When the neutral vanadium vacancy (Vac_V) (site 2 of 4) in cubic V₁₅Ru (Pm3̄m) (Ru-rich limit, 32-atom supercell) is calculated with HSE06 (remark: doubtful: it includes the strain energy of another functional's geometry), the defect formation energy is 2.06 eV.
We ran HSE06 on a (100)-oriented surface of tetragonal strontium lanthanum gallate (I4mm) (t_film = 3.8 Å) and found that its ionization energy is 5.44 eV.
We ran r2SCAN+D3(BJ)-ATM+SOC on the neutral Y vacancy (V_Y) (13-fold site) in hexagonal Y₈Te (P6̄2m) (Y-rich limit, 27-atom supercell) (remark: doubtful: it includes the strain energy of another functional's geometry) and found that its defect formation energy is 2.36 eV.
We ran r2SCAN+rVV10 on tetragonal CuTi₄InSe₈ (I4̄m2) and found that its density of states within about 0.4 eV of the Fermi energy is 0.482 states/eV per atom, its spin polarization near EF is 82.36 % and its highest spin moment of any atom is 0.830 μB.
We ran GW (G₀W₀@r2SCAN) on Sn at the Al position (Sn_Al) in orthorhombic K₂H₂AlOF₅ (Cmcm) (substituted fraction x = 1/4) and found that its calculated maximum gap around the Fermi energy is 4.401 eV and its calculated HOMO-LUMO energy gap ΔEHL is 3.749 eV.
When Fe4Ni (R-3m) is calculated with PBEsol (remark: doubtful; without LO-TO splitting), the highest-frequency Γ mode without LO–TO splitting is 287 cm⁻¹.
We ran HSE06 on tetragonal BaAuAl₆ (P4/mmm) and found that its density of states within about 0.4 eV of the Fermi energy is 0.217 states/eV per atom.
We ran PET-OMAD-S (machine-learned potential) on monoclinic Cu₂Al₃ (C2/m) and found that its cell volume per atom is 13.8 Å³ per atom.
We ran GAM on a (100)-oriented surface of tetragonal Pt₈Ni (I4/mmm) (t_film = 12.3 Å) (remark: doubtful: it includes the strain energy of another functional's geometry) and found that its E_surf is 1.81 J/m^2.
When the (110) surface of V3Cr2Ru (P4/mmm) (8.2 Å film) is calculated with r2SCAN, the density of states within about 0.2 eV of the Fermi energy is 0.939 states/eV per atom.
We ran r2SCAN+rVV10 on In at the Zn position (In_Zn) in monoclinic Ca₃Ni₇Zn₂ (C2/m) (substituted fraction x = 1/6) and found that its density of states within about 0.4 eV of the Fermi energy is 0.734 states/eV per atom.
When a (110)-oriented surface of tetragonal Y₃AgCu₂ (P4/mmm) (t_film = 9.8 Å) is calculated with PBEsol, the density of states within about 0.2 eV of the Fermi energy is 0.823 states/eV per atom.